First-principles data

When rhombohedral RhAlO₃ (R3c) is calculated with hybrid DFT (HSE06), the calculated direct gap E_g^dir is 3.72 eV.

When monoclinic VTiO₄ (C2/m) is calculated with r2SCAN+U, the OER overpotential is 0.73 V, the Gibbs free energy change for converting adsorbed OH to adsorbed O is 1.27 eV, the free energy of adsorption ΔG_ads of OH is 0.61 eV and the absolute difference between 1.6 eV and the free energy change of the OH-to-O step is 0.33 eV.

We ran r2SCAN+rVV10 on orthorhombic Cr₂LiNaO₇ (Cmcm) and found that its theoretical density is 2.29 g/cm^3, its energy relative to competing phases is 194 meV/atom and its cohesive energy of the solid is 4.54 eV/atom.

When orthorhombic Mo₃VSn₃SbO₁₆ (Cmm2) is calculated with DFT (r2SCAN), the heat of formation is -2.0 eV/atom.

We ran r2SCAN+rVV10 on chalcopyrite BeGeAs₂ and found that its bulk modulus B is 79 GPa.

When tetragonal Zr₂GePS₂ (001) (P-4m2) is calculated with the study of adsorption in HSE06 (starting from r2SCAN's structures), the E_ads(H) from HSE06 is 0.81 eV, the CO adsorption energy (HSE06) is -0.26 eV and the ΔE_ads(H) − ΔE_ads(CO) (HSE06) is 1.07 eV.

When tetragonal ordered InAs₀.₈P₀.₂ (I-4) is calculated with hybrid DFT (HSE06), the calculated direct gap E_g^dir is 0.55 eV and the calculated energy gap including spin-orbit interaction is 0.44 eV.

When hexagonal Bi₂BaO₆ (P6₃/mcm) is calculated with hybrid DFT (HSE06), the calculated energy gap is 2.8 eV. Experimentally, Bi2BaO6 (P-31m) has an optical gap of 1.93 eV (diffuse reflectance).

We ran r2SCAN+rVV10 on orthorhombic HfCs₂O₃ (010) (Pnma) and found that its surface energy σ is 0.3 J/m^2.

We ran hybrid DFT (HSE06) on orthorhombic AlLa₃O₆ (Cmc2₁) and found that its atomic volume is 15 A^3/atom.

We ran r2SCAN+rVV10 on monoclinic Ir₃Ru₂Ba₆CsO₁₈ (C2/m) and found that its theoretical density is 7.11 g/cm^3, its energy relative to competing phases is 40 meV/atom and its cohesive energy of the solid is 5.36 eV/atom.

We ran hybrid DFT (HSE06) on cubic Sn₆TiO₈ (F-43m) and found that its calculated direct gap E_g^dir is 2.46 eV.

When trigonal SrBaSF₂ (P3m1) is calculated with hybrid DFT (HSE06), the calculated energy gap is 4.6 eV.

When hexagonal V₂₆NbN₂₇ (P-6m2) is calculated with DFT (r2SCAN), the heat of formation is -1.4 eV/atom.

When tetragonal Sn₄Ra₉O₁₇ (100) (I-4) is calculated with DFT (r2SCAN), the surface energy σ is 0.8 J/m^2.

We ran r2SCAN+rVV10 on Sc4SbAs3H (Pmm2) (no spin) and found that its atomic volume is 20 A^3/atom.

When rhombohedral ordered LaGa₀.₅Al₁.₅ (0001) (R-3m) is calculated with RPBE, the adsorption energy of intact N₂ (RPBE) is -0.17 eV.

When Ca3Cr2Si3O12 (Ia-3d) is calculated with r2SCAN+U, the largest atom-resolved magnetic moment is 2.46 μ_B, the magnetization is 0.00 T and the energy of the lowest non-ferromagnetic order relative to the ferromagnetic state is -1.1 meV per magnetic atom.

We ran HSEsol on orthorhombic In₁₆TlSe₇S₁₆ (Pmm2) and found that its heat of formation is -0.6 eV/atom.

We ran DFT (r2SCAN) on tetragonal AlZn₂LiTe₄ (I-42m) and found that its atomic volume is 29 A^3/atom.

When monoclinic ordered Hf₀.₅Ti₀.₅O₂ (C2) is calculated with the study of doping limits (r2SCAN, against HSE06's band edges), the p-type doping limit relative to the valence band maximum is 1.99 eV and the upper limit of the Fermi level under n-type doping, measured down from the CBM is -0.62 eV.

We ran DFT (r2SCAN) on monoclinic GaIr₂ (P2/m) and found that its theoretical density is 17.84 g/cm^3, its energy relative to competing phases is 41 meV/atom, its cohesive energy of the solid is 5.95 eV/atom and its DOS at the Fermi level is 0.51 per eV per atom.

When TaSbO4F2 (C2/m) is calculated with hybrid DFT (HSE06), the calculated direct gap E_g^dir is 5.11 eV.

When interstitial Na in monoclinic HfB₂O₅ (P2₁/c) is calculated with r2SCAN, against HSE06's band edges, the donor ionization energy ΔE_D from the conduction band edge is 0.92 eV and the trap depth of the deepest defect level, relative to the nearest band edge is 0.92 eV.